hydrogen-terminated Si(001)-2×1 surface, reaction SiH3CH3(g) + H* → SiH2CH3* + H2(g) (exchange with a surface group; the two bonds swap partners) at a surface Si atom, 2.36 nm² cell by HSE06-D3(BJ)//r²SCAN+rVV10 (remark: not checked against measurements) => ΔE‡ relative to the adsorbed reactants 2.40 eV, transition state energy ETS referenced to the non-interacting reactants 2.06 eV, reverse activation energy relative to the adsorbed products 2.45 eV, overall energy barrier including desorption (largest rise from any state to a subsequent one) 2.40 eV
OH-terminated amorphous SiO2 (4.1 OH nm⁻²), reaction PhSH → SPh* + H* (by S-H scission, opening one of the surface's Si-O bonds; PhSH = benzenethiol), 1.45 nm² cell by optB88-vdW//r²SCAN+rVV10 (remark: r2SCAN+rVV10 missed its lab check on barriers; one patch of a glass that a learned potential made; the slab has a lower form) => energy barrier with respect to the adsorbed state 1.64 eV, ΔETS (vs. separated reactants) 0.47 eV